Calculated properties

formula; case; method; remark; result
gas-phase reaction BH2Br + H2 → BH3 + HBr; -; transition-state theory with Eckart tunneling on CCSD(T)//ωB97X-D3(BJ); "the same calculation in ωB97M-V missed its lab check on rates; its basis overbinds saddles with such heavy atoms, so the barrier is probably too low"; "common logarithm of the high-pressure limiting rate coefficient in cm³ molecule⁻¹ s⁻¹ at 100 °C -26.0; common logarithm of the high-pressure limiting rate coefficient in cm³ molecule⁻¹ s⁻¹ at 200 °C -23.0; common logarithm of the high-pressure limiting rate coefficient in cm³ molecule⁻¹ s⁻¹ at 300 °C -21.0; common logarithm of the high-pressure limiting rate coefficient in cm³ molecule⁻¹ s⁻¹ at 400 °C -19.6"
Ti(CH2)Cl3 + H2 abstraction channel of the gas-phase H + Ti(CH3)Cl3 reaction; -; transition-state theory with Eckart tunneling on PBE0-D3(BJ)//ωB97X-D3(BJ); not checked against measurements; "common logarithm of the high-pressure limiting rate coefficient in cm³ molecule⁻¹ s⁻¹ at 100 °C -12.6; common logarithm of the high-pressure limiting rate coefficient in cm³ molecule⁻¹ s⁻¹ at 200 °C -12.2; common logarithm of the high-pressure limiting rate coefficient in cm³ molecule⁻¹ s⁻¹ at 300 °C -11.9; common logarithm of the high-pressure limiting rate coefficient in cm³ molecule⁻¹ s⁻¹ at 400 °C -11.6"
the gas-phase oxidative addition IrH(CO)3 + HI → IrH2I(CO)3; -; transition-state theory with Eckart tunneling on ωB97M-V//ωB97X-D3(BJ); "this method missed its lab check on rates; overstated, as the saddle lies below the reactants; may be far slower at low pressure"; "common logarithm of the high-pressure limiting rate coefficient in cm³ molecule⁻¹ s⁻¹ at 100 °C -11.3; common logarithm of the high-pressure limiting rate coefficient in cm³ molecule⁻¹ s⁻¹ at 200 °C -11.7; common logarithm of the high-pressure limiting rate coefficient in cm³ molecule⁻¹ s⁻¹ at 300 °C -12.0; common logarithm of the high-pressure limiting rate coefficient in cm³ molecule⁻¹ s⁻¹ at 400 °C -12.2"
gas-phase reaction Pt(NH2)F5 + NH3 → Pt(NH2)2F4 + HF; -; transition-state theory with Eckart tunneling on r2SCAN-D4//ωB97X-D3(BJ); "the same calculation in ωB97M-V missed its lab check on rates; needs a change of spin, so may be far slower; overstated, as the saddle lies below the reactants; a path in another spin may be far faster; strong spin-orbit coupling is left out"; "log10 of the triplet-channel high-pressure limiting rate coefficient in cm³ molecule⁻¹ s⁻¹ at 100 °C -17.8; log10 of the triplet-channel high-pressure limiting rate coefficient in cm³ molecule⁻¹ s⁻¹ at 200 °C -16.6; log10 of the triplet-channel high-pressure limiting rate coefficient in cm³ molecule⁻¹ s⁻¹ at 300 °C -15.8; log10 of the triplet-channel high-pressure limiting rate coefficient in cm³ molecule⁻¹ s⁻¹ at 400 °C -15.2"
protolytic cleavage of a ligand from ZrF4 by HN(CH3)2 yielding Zr(N(CH3)2)F3 and HF in the gas phase; -; transition-state theory with Eckart tunneling on r2SCAN-D4//ωB97X-D3(BJ); the same calculation in ωB97M-V missed its lab check on rates; "common logarithm of the high-pressure limiting rate coefficient in cm³ molecule⁻¹ s⁻¹ at 100 °C -24.2; common logarithm of the high-pressure limiting rate coefficient in cm³ molecule⁻¹ s⁻¹ at 200 °C -21.6; common logarithm of the high-pressure limiting rate coefficient in cm³ molecule⁻¹ s⁻¹ at 300 °C -20.0; common logarithm of the high-pressure limiting rate coefficient in cm³ molecule⁻¹ s⁻¹ at 400 °C -18.9"
gas-phase oxidative addition Pt(acac)2 + CH4 → PtH(acac)2(CH3); acac: acetylacetonate; transition-state theory with Eckart tunneling on PBE0-D3(BJ)//ωB97X-D3(BJ); "the same calculation in ωB97M-V missed its lab check on rates; may be far slower at low pressure"; "common logarithm of the high-pressure limiting rate coefficient in cm³ molecule⁻¹ s⁻¹ at 100 °C -34.0; common logarithm of the high-pressure limiting rate coefficient in cm³ molecule⁻¹ s⁻¹ at 200 °C -29.3; common logarithm of the high-pressure limiting rate coefficient in cm³ molecule⁻¹ s⁻¹ at 300 °C -26.2; common logarithm of the high-pressure limiting rate coefficient in cm³ molecule⁻¹ s⁻¹ at 400 °C -24.0"
the gas-phase reaction Ru(C2H5)Cp(CO)2 + Si(OH)(NH2)3 → Ru(OSi(NH2)3)Cp(CO)2 + C2H6; "second reactant: a molecular model of a silanol on nitride; surface modeled: silicon nitride"; transition-state theory with Eckart tunneling on PW6B95-D3(BJ)//ωB97X-D3(BJ); "not checked against measurements; another of the model's groups binds in the highest saddle, which may lie too low"; "common logarithm of the high-pressure limiting rate coefficient in cm³ molecule⁻¹ s⁻¹ at 100 °C -38.3; common logarithm of the high-pressure limiting rate coefficient in cm³ molecule⁻¹ s⁻¹ at 200 °C -34.0; common logarithm of the high-pressure limiting rate coefficient in cm³ molecule⁻¹ s⁻¹ at 300 °C -31.1; common logarithm of the high-pressure limiting rate coefficient in cm³ molecule⁻¹ s⁻¹ at 400 °C -29.1"
gas-phase reaction SiHCl3 + HBr → SiBrCl3 + H2; -; transition-state theory with Eckart tunneling on PBE0-D3(BJ)//ωB97X-D3(BJ); the same calculation in ωB97M-V missed its lab check on rates; "common logarithm of the high-pressure limiting rate coefficient in cm³ molecule⁻¹ s⁻¹ at 100 °C -35.2; common logarithm of the high-pressure limiting rate coefficient in cm³ molecule⁻¹ s⁻¹ at 200 °C -30.5; common logarithm of the high-pressure limiting rate coefficient in cm³ molecule⁻¹ s⁻¹ at 300 °C -27.4; common logarithm of the high-pressure limiting rate coefficient in cm³ molecule⁻¹ s⁻¹ at 400 °C -25.2"
gas-phase reaction MoH2Cp2 + SiH(NH2)3 → MoH3Cp + Si(NH2)3(cyclo[CHCHCHCHCH]); "second reactant: a molecular model of a hydride on nitride; surface modeled: silicon nitride"; transition-state theory with Eckart tunneling on PBE0-D3(BJ)//ωB97X-D3(BJ); "not checked against measurements; another of the model's groups binds in the highest saddle, which may lie too low; needs a change of spin, so may be far slower"; "log10 of the HPL rate coefficient (cm³ molecule⁻¹ s⁻¹) on the singlet PES at 100 °C -48.1; log10 of the HPL rate coefficient (cm³ molecule⁻¹ s⁻¹) on the singlet PES at 200 °C -39.2; log10 of the HPL rate coefficient (cm³ molecule⁻¹ s⁻¹) on the singlet PES at 300 °C -34.1; log10 of the HPL rate coefficient (cm³ molecule⁻¹ s⁻¹) on the singlet PES at 400 °C -31.3"
gas-phase reaction Al(C2H5)I2 + HI → AlI3 + C2H6; -; transition-state theory with Eckart tunneling on CCSD(T)//ωB97X-D3(BJ); "the same calculation in ωB97M-V missed its lab check on rates; its basis overbinds saddles with such heavy atoms, so the barrier is probably too low"; "common logarithm of the high-pressure limiting rate coefficient in cm³ molecule⁻¹ s⁻¹ at 100 °C -16.6; common logarithm of the high-pressure limiting rate coefficient in cm³ molecule⁻¹ s⁻¹ at 200 °C -16.1; common logarithm of the high-pressure limiting rate coefficient in cm³ molecule⁻¹ s⁻¹ at 300 °C -15.7; common logarithm of the high-pressure limiting rate coefficient in cm³ molecule⁻¹ s⁻¹ at 400 °C -15.4"
gas-phase insertion Pt(MeCp)(CH3)3 + SiHCl → Pt(SiHClCH3)(MeCp)(CH3)2; -; transition-state theory with Eckart tunneling on ωB97M-V//ωB97X-D3(BJ); "this method missed its lab check on rates; may be far slower at low pressure"; "common logarithm of the high-pressure limiting rate coefficient in cm³ molecule⁻¹ s⁻¹ at 100 °C -19.2; common logarithm of the high-pressure limiting rate coefficient in cm³ molecule⁻¹ s⁻¹ at 200 °C -18.4; common logarithm of the high-pressure limiting rate coefficient in cm³ molecule⁻¹ s⁻¹ at 300 °C -17.9; common logarithm of the high-pressure limiting rate coefficient in cm³ molecule⁻¹ s⁻¹ at 400 °C -17.5"
gas-phase reaction SiBr3OH + H2O → SiBr2(OH)2 + HBr; -; transition-state theory with Eckart tunneling on PBE0-D3(BJ)//ωB97X-D3(BJ); "the same calculation in ωB97M-V missed its lab check on rates; part of the path wasn't followed, so the barrier may be higher"; "common logarithm of the high-pressure limiting rate coefficient in cm³ molecule⁻¹ s⁻¹ at 100 °C -22.1; common logarithm of the high-pressure limiting rate coefficient in cm³ molecule⁻¹ s⁻¹ at 200 °C -20.5; common logarithm of the high-pressure limiting rate coefficient in cm³ molecule⁻¹ s⁻¹ at 300 °C -19.3; common logarithm of the high-pressure limiting rate coefficient in cm³ molecule⁻¹ s⁻¹ at 400 °C -18.5"
the gas-phase insertion RhCl3 + SiHCl → Rh(SiHCl2)Cl2; -; transition-state theory with Eckart tunneling on PBE0-D3(BJ)//ωB97X-D3(BJ); "the same calculation in ωB97M-V missed its lab check on rates; in ωB97M-V at 300 °C it's limited by collisions, so only an upper bound; a ground state's spin is unsure; overstated, as the saddle lies below the reactants; may be far slower at low pressure"; "common logarithm of the high-pressure limiting rate coefficient in cm³ molecule⁻¹ s⁻¹ at 100 °C -9.5; common logarithm of the high-pressure limiting rate coefficient in cm³ molecule⁻¹ s⁻¹ at 200 °C -9.5; common logarithm of the high-pressure limiting rate coefficient in cm³ molecule⁻¹ s⁻¹ at 300 °C -9.4; common logarithm of the high-pressure limiting rate coefficient in cm³ molecule⁻¹ s⁻¹ at 400 °C -9.4"
the gas-phase protolysis Ta(CH3O)5 + HI → Ta(CH3O)4I + CH3OH; -; transition-state theory with Eckart tunneling on PBE0-D3(BJ)//ωB97X-D3(BJ); "the same calculation in ωB97M-V missed its lab check on rates; a lower saddle may exist; overstated, as the saddle lies below the reactants"; "common logarithm of the high-pressure limiting rate coefficient in cm³ molecule⁻¹ s⁻¹ at 100 °C -11.2; common logarithm of the high-pressure limiting rate coefficient in cm³ molecule⁻¹ s⁻¹ at 200 °C -11.8; common logarithm of the high-pressure limiting rate coefficient in cm³ molecule⁻¹ s⁻¹ at 300 °C -12.2; common logarithm of the high-pressure limiting rate coefficient in cm³ molecule⁻¹ s⁻¹ at 400 °C -12.5"
gas-phase silylation MgCp2 + SiH4 → Mg(SiH3)Cp + CpH; -; transition-state theory with Eckart tunneling on PW6B95-D3(BJ)//ωB97X-D3(BJ); not checked against measurements; "common logarithm of the high-pressure limiting rate coefficient in cm³ molecule⁻¹ s⁻¹ at 100 °C -32.8; common logarithm of the high-pressure limiting rate coefficient in cm³ molecule⁻¹ s⁻¹ at 200 °C -28.4; common logarithm of the high-pressure limiting rate coefficient in cm³ molecule⁻¹ s⁻¹ at 300 °C -25.5; common logarithm of the high-pressure limiting rate coefficient in cm³ molecule⁻¹ s⁻¹ at 400 °C -23.4"
gas-phase ligand exchange between WH2Cl4 and SiH4 to form WH3Cl3 and SiH3Cl; -; transition-state theory with Eckart tunneling on r2SCAN-D4//ωB97X-D3(BJ); "not checked against measurements; a lower saddle may exist"; "common logarithm of the high-pressure limiting rate coefficient in cm³ molecule⁻¹ s⁻¹ at 100 °C -19.4; common logarithm of the high-pressure limiting rate coefficient in cm³ molecule⁻¹ s⁻¹ at 200 °C -18.2; common logarithm of the high-pressure limiting rate coefficient in cm³ molecule⁻¹ s⁻¹ at 300 °C -17.5; common logarithm of the high-pressure limiting rate coefficient in cm³ molecule⁻¹ s⁻¹ at 400 °C -16.9"
the gas-phase protolysis Pt(CH3)2Cp(OH) + H2O → Pt(CH3)Cp(OH)2 + CH4; -; transition-state theory with Eckart tunneling on r2SCAN-D4//ωB97X-D3(BJ); "the same calculation in ωB97M-V missed its lab check on rates; part of the path wasn't followed, so the barrier may be higher"; "common logarithm of the high-pressure limiting rate coefficient in cm³ molecule⁻¹ s⁻¹ at 100 °C -34.1; common logarithm of the high-pressure limiting rate coefficient in cm³ molecule⁻¹ s⁻¹ at 200 °C -29.9; common logarithm of the high-pressure limiting rate coefficient in cm³ molecule⁻¹ s⁻¹ at 300 °C -27.1; common logarithm of the high-pressure limiting rate coefficient in cm³ molecule⁻¹ s⁻¹ at 400 °C -25.0"
gas-phase reaction BCl(NH2)2 + NH3 → B(NH2)3 + HCl; -; transition-state theory with Eckart tunneling on r2SCAN-D4//ωB97X-D3(BJ); the same calculation in ωB97M-V missed its lab check on rates; "common logarithm of the high-pressure limiting rate coefficient in cm³ molecule⁻¹ s⁻¹ at 100 °C -18.9; common logarithm of the high-pressure limiting rate coefficient in cm³ molecule⁻¹ s⁻¹ at 200 °C -17.7; common logarithm of the high-pressure limiting rate coefficient in cm³ molecule⁻¹ s⁻¹ at 300 °C -16.9; common logarithm of the high-pressure limiting rate coefficient in cm³ molecule⁻¹ s⁻¹ at 400 °C -16.4"
the gas-phase protolysis TaBr2F3 + HF → TaBrF4 + HBr; -; transition-state theory with Eckart tunneling on ωB97M-V//ωB97X-D3(BJ); "this method missed its lab check on rates; overstated, as the saddle lies below the reactants"; "common logarithm of the high-pressure limiting rate coefficient in cm³ molecule⁻¹ s⁻¹ at 100 °C -11.9; common logarithm of the high-pressure limiting rate coefficient in cm³ molecule⁻¹ s⁻¹ at 200 °C -12.2; common logarithm of the high-pressure limiting rate coefficient in cm³ molecule⁻¹ s⁻¹ at 300 °C -12.3; common logarithm of the high-pressure limiting rate coefficient in cm³ molecule⁻¹ s⁻¹ at 400 °C -12.4"
gas-phase ligand exchange between SiH2I2 and SiH(CH3)3 to form SiH3I and SiI(CH3)3; -; transition-state theory with Eckart tunneling on PBE0-D3(BJ)//ωB97X-D3(BJ); "not checked against measurements; part of the path wasn't followed, so the barrier may be higher"; "common logarithm of the high-pressure limiting rate coefficient in cm³ molecule⁻¹ s⁻¹ at 100 °C -31.8; common logarithm of the high-pressure limiting rate coefficient in cm³ molecule⁻¹ s⁻¹ at 200 °C -28.1; common logarithm of the high-pressure limiting rate coefficient in cm³ molecule⁻¹ s⁻¹ at 300 °C -25.7; common logarithm of the high-pressure limiting rate coefficient in cm³ molecule⁻¹ s⁻¹ at 400 °C -24.0"
gas-phase abstraction Ir(EtCp)(CO)2 + Cl → Ir(cyclo[C(CH2CH2)CHCHCHCH])(CO)2 + HCl; -; transition-state theory with Eckart tunneling on PBE0-D3(BJ)//ωB97X-D3(BJ); "not checked against measurements; the pair may be trapped as a complex"; "common logarithm of the high-pressure limiting rate coefficient in cm³ molecule⁻¹ s⁻¹ at 100 °C -9.4; common logarithm of the high-pressure limiting rate coefficient in cm³ molecule⁻¹ s⁻¹ at 200 °C -9.4; common logarithm of the high-pressure limiting rate coefficient in cm³ molecule⁻¹ s⁻¹ at 300 °C -9.6; common logarithm of the high-pressure limiting rate coefficient in cm³ molecule⁻¹ s⁻¹ at 400 °C -9.8"
gas-phase reaction TiI4 + PH3 → Ti(PH2)I3 + HI; -; transition-state theory with Eckart tunneling on ωB97M-V//ωB97X-D3(BJ); this method missed its lab check on rates; "common logarithm of the high-pressure limiting rate coefficient in cm³ molecule⁻¹ s⁻¹ at 100 °C -33.6; common logarithm of the high-pressure limiting rate coefficient in cm³ molecule⁻¹ s⁻¹ at 200 °C -29.2; common logarithm of the high-pressure limiting rate coefficient in cm³ molecule⁻¹ s⁻¹ at 300 °C -26.2; common logarithm of the high-pressure limiting rate coefficient in cm³ molecule⁻¹ s⁻¹ at 400 °C -24.1"
gas-phase reaction W(OH)Cl4 + H2O → W(OH)2Cl3 + HCl; -; transition-state theory with Eckart tunneling on r2SCAN-D4//ωB97X-D3(BJ); "the same calculation in ωB97M-V missed its lab check on rates; strong spin-orbit coupling is left out"; "common logarithm of the high-pressure limiting rate coefficient in cm³ molecule⁻¹ s⁻¹ at 100 °C -13.1; common logarithm of the high-pressure limiting rate coefficient in cm³ molecule⁻¹ s⁻¹ at 200 °C -13.2; common logarithm of the high-pressure limiting rate coefficient in cm³ molecule⁻¹ s⁻¹ at 300 °C -13.3; common logarithm of the high-pressure limiting rate coefficient in cm³ molecule⁻¹ s⁻¹ at 400 °C -13.3"